First-principles data

compound  symmetry  theory  result  experimental value
PtKRbC₂  P2₁/m  r2SCAN+rVV10  ρ 4.68 g cm⁻³; formation energy with respect to competing phases 2 meV/atom; E_coh 4.79 eV per atom  -
Tl₂Cd₃C₄N₈  C2/m  r2SCAN+rVV10  ρ 5.91 g cm⁻³; formation energy with respect to competing phases 26 meV/atom; E_coh 4.60 eV per atom  -
KCN  I4mm  r2SCAN+rVV10  ρ 1.67 g cm⁻³; E_coh 4.86 eV per atom  KCN (cubic, Fm-3m): density = 1.52 g/cm³ (298 K)
NaRbSiF₆  F4̄3m  r2SCAN  ρ 3.16 g cm⁻³; formation energy with respect to competing phases 30 meV/atom; E_coh 4.66 eV per atom  -
β-GaO₂H  Pmn2₁  r2SCAN+U  ρ 5.41 g cm⁻³; formation energy with respect to competing phases 14 meV/atom  GaO2H (phase not stated): density = 5.23 g/cm³ (orthorhombic)
Co₂LiO₄  P2/m  r2SCAN  ρ 4.90 g cm⁻³; formation energy with respect to competing phases 45 meV/atom; E_coh 4.67 eV per atom  -
FeCs₅O₃I  Amm2  PBE  ρ 3.92 g cm⁻³; formation energy with respect to competing phases -4 meV/atom; E_coh 3.17 eV per atom  -
V₃LiO₄  I4/mmm  r2SCAN+rVV10  ρ 5.14 g cm⁻³; formation energy with respect to competing phases -15 meV/atom; E_coh 5.95 eV per atom  -
FeHfSb  Pnma  PBE  ρ 10.95 g cm⁻³; formation energy with respect to competing phases 50 meV/atom; E_coh 5.00 eV per atom; N(E_F) 0.66 per eV per atom  -
Sn₃Gd₂Ba₂Te₈  P2  r2SCAN+rVV10  ρ 5.99 g cm⁻³; E_coh 4.04 eV per atom  -
FeKF₃  R3̄m  r2SCAN  ρ 3.65 g cm⁻³; formation energy with respect to competing phases 12 meV/atom; E_coh 4.31 eV per atom  -
OsFeMnMgO₆  R3  r2SCAN  ρ 6.67 g cm⁻³; formation energy with respect to competing phases 56 meV/atom; E_coh 5.31 eV per atom  -
Ru₂GeSi  P2₁  r2SCAN  ρ 9.20 g cm⁻³; formation energy with respect to competing phases 18 meV/atom; E_coh 5.73 eV per atom  -
MnSe2O5  C2/c  r2SCAN+U+rVV10  ρ 4.40 g cm⁻³  MnSe2O5 (ZnSe2O5 type, Pbcn): density = 4.2 g/cm³ (single crystal)
RhK₂O₂  Immm  r2SCAN  ρ 4.33 g cm⁻³; formation energy with respect to competing phases 51 meV/atom; E_coh 3.71 eV per atom; N(E_F) 0.26 per eV per atom  -
Mg4S3Br2  P-3m1  r2SCAN+rVV10  ρ 3.22 g cm⁻³; formation energy with respect to competing phases 6 meV/atom; E_coh 3.86 eV per atom  -